Simulation summary

With PW91, we obtain for BrCd$_{4}$PTe$_{2}$ (Pmm2) (remark: doubtful: the gap is so narrow that the bands may be inverted) an electron effective mass of 0.07 m_e. Calculations on ClF$_{4}$NSn$_{4}$ (Cm) with rVV10 yield an electron effective mass of 0.42 m_e. Calculations on Ba₄Y₂ScGaSe₁₀ (Cm) with optB88-vdW (remark: doubtful) yield an electron effective mass of 0.47 m_e. Calculations on Cs3IBr2 (P-6m2) with GGA-PBE yield an electron effective mass of 0.39 m_e. With GGA-PBEsol, we obtain for InN$_{4}$Sc$_{2}$Y (Cccm) an electron effective mass of 0.27 m_e. With vdW-DF, we obtain for GaAl2P2Sb (Imm2) an electron effective mass of 0.12 m_e. Calculations on GeNa$_{2}$S$_{3}$ (Cmc2$_{1}$) with DFT-LDA yield an electron effective mass of 0.38 m_e. Calculations on ordered Na$_{2}$AuSb$_{0.5}$As$_{0.5}$ (Amm2) ((100) plane strained biaxially by -0.75%) with GGA-PBEsol (remark: doubtful: the gap is so narrow that the bands may be inverted) yield an electron effective mass of 0.12 m_e. Calculations on ordered YSc$_{0.5}$In$_{0.5}$N$_{2}$ (R3m) ((0001) plane strained biaxially by -4.5%) with vdW-DF-C09 yield an electron effective mass of 0.31 m_e. With BLYP, we obtain for KS (P6$_{3}$/mmc) an electron effective mass of 0.61 m_e. With GGA-PBEsol, we obtain for O$_{6}$Sc$_{2}$SnSr (R32) an electron effective mass of 0.40 m_e. Calculations on SnSi3O8 (C2) (at 3 GPa) with DFT-LDA yield an electron effective mass of 0.56 m_e. Calculations on ordered Hf$_{0.25}$Zr$_{0.75}$S$_{2}$ (P$\bar{4}$3m) with GGA-PBEsol yield an electron effective mass of 0.36 m_e. Calculations on F$_{12}$HfSnTl$_{4}$ (P$\bar{3}$m1) with r2SCAN+rVV10 yield an electron effective mass of 0.66 m_e. With GGA-PBEsol, we obtain for PbBe4SSe4 (Imm2) an electron effective mass of 1.08 m_e. With GGA-PBE, we obtain for Y5LuTa2O14 (C2/m) (on the lattice of LaY5Ta2O14) (remark: doubtful) an electron effective mass of 1.79 m_e.